Simulation summary

formula & case & theory & remark & result \\
\hline
a-InGaZnO$_4$ at a low density of 5.24 g/cm³ & Ga atom (bonded to 4 O; 2.70 Å from the defect) at an O vacancy holding two H (charge 0; as two H on metals; the missing O was bonded to 2 Ga and 2 Zn; nearest metals Ga at 1.8 Å, Zn at 2.1 Å, Ga at 2.7 Å, Zn at 2.7 Å and Zn at 3.6 Å) & HSE06 on r²SCAN geometries & such values missed their lab check; a learned potential made the glass; includes a lasting rearrangement of the glass & NQCC C_Q for Ga-71 -15.0 MHz \\
non-crystalline In-Ga oxide of metal composition In:Ga = 1:5 & Ga atom (bonded to 5 O; to 4 O without the defect; 3.57 Å from the defect) at interstitial H (charge -1; as a hydroxyl; nearest metals Ga at 2.4 Å, Ga at 2.7 Å, In at 2.7 Å, Ga at 2.9 Å and Ga at 3.6 Å) & HSE06 on r²SCAN geometries & such values missed their lab check; a learned potential made the glass; metals trap two of the electrons, and in HSE06 such forms are almost never as stable as charge +1; includes a lasting rearrangement of the glass & NQCC C_Q for Ga-71 11.4 MHz \\
amorphous In-Ga oxide (In:Ga = 2:1) & Ga atom (bonded to 4 O at 1.83 to 1.88 Å), defect-free, quenched sample 1 & HSE06 on r²SCAN geometries & such values missed their lab check; a learned potential made the glass; the sign means little, as η is near 1 & NQCC C_Q for Ga-71 -9.1 MHz \\
amorphous Ga$_2$O$_3$ & Ga atom (neighbours O at 1.76, 1.85 and 1.90 Å; H at 1.56 Å; nearest metal Ga at 3.09 Å; 1.56 Å from the defect) at an O vacancy holding one H (charge +1; as H on metal; the missing O was bonded to 4 Ga; nearest metals Ga at 1.8 Å, Ga at 2.1 Å, Ga at 2.2 Å, Ga at 2.3 Å and Ga at 3.4 Å) & DFT-r2SCAN & such values missed their lab check; a learned potential made the glass & NQCC C_Q for Ga-71 -27.2 MHz; asymmetry parameter η of the electric field gradient tensor 0.35 \\
amorphous indium gallium zinc oxide with an atomic ratio of In:Ga:Zn = 2:1:1 & Ga atom (neighbours O at 1.82, 1.83 and 1.90 Å; H at 1.59 Å; nearest metal Ga at 3.07 Å; 1.59 Å from the defect) at an O vacancy holding one H (charge -1; as H on metal; the missing O was bonded to 2 In and 1 Ga; nearest metals In at 1.9 Å, Ga at 2.1 Å, In at 2.3 Å, Zn at 2.7 Å and Zn at 3.2 Å) & HSE06 on r²SCAN geometries & such values missed their lab check; a learned potential made the glass; it may ionize in a larger cell; metals trap two of the electrons, and in HSE06 such forms are almost never as stable as charge +1; the sign means little, as η is near 1 & NQCC C_Q for Ga-71 15.4 MHz; asymmetry parameter η of the electric field gradient tensor 0.91 \\
amorphous indium gallium zinc oxide with an atomic ratio of In:Ga:Zn = 1:3:2 & Ga atom (bonded to 4 O at 1.82 to 1.85 Å), defect-free, quenched sample 2 & DFT-r2SCAN & such values missed their lab check; a learned potential made the glass & NQCC C_Q for Ga-71 -12.2 MHz; asymmetry parameter η of the electric field gradient tensor 0.36 \\
amorphous indium gallium zinc oxide with an atomic ratio of In:Ga:Zn = 1:1:2 & Ga atom (bonded to 4 O; 3.95 Å from the defect) at an O vacancy (charge +2; the missing O was bonded to 2 Ga and 1 Zn; nearest metals Zn at 1.9 Å, Ga at 2.2 Å, Zn at 2.5 Å, Zn at 2.6 Å and Ga at 2.9 Å) & LAK on r²SCAN geometries & such values missed their lab check; a learned potential made the glass; includes a lasting rearrangement of the glass & NQCC C_Q for Ga-71 -9.7 MHz \\
amorphous indium gallium zinc oxide with an atomic ratio of In:Ga:Zn = 3:1:1 & Ga atom (bonded to 5 O; 3.49 Å from the defect) at an O vacancy holding one H (charge -1; as H on metal; the missing O was bonded to 2 In and 1 Zn; nearest metals In at 1.6 Å, In at 2.1 Å, In at 2.2 Å, Zn at 2.6 Å and Zn at 3.1 Å) & DFT-r2SCAN & such values missed their lab check; a learned potential made the glass; it may ionize in a larger cell; metals trap two of the electrons, and in HSE06 such forms are almost never as stable as charge +1; the sign means little, as η is near 1 & NQCC C_Q for Ga-71 22.5 MHz; asymmetry parameter η of the electric field gradient tensor 0.95 \\
amorphous In-Ga-Zn oxide (In:Ga:Zn = 4:2:3) & Ga atom (bonded to 4 O; to 5 O without the defect; 2.21 Å from the defect) at an O vacancy (charge +2; the missing O was bonded to 1 In, 2 Ga and 1 Zn; nearest metals In at 2.2 Å, Ga at 2.2 Å, Ga at 2.4 Å, Zn at 3.1 Å and Ga at 3.2 Å) & DFT-r2SCAN & such values missed their lab check; a learned potential made the glass; the structure isn't a minimum in HSE06 & NQCC C_Q for Ga-71 -24.7 MHz; asymmetry parameter η of the electric field gradient tensor 0.64 \\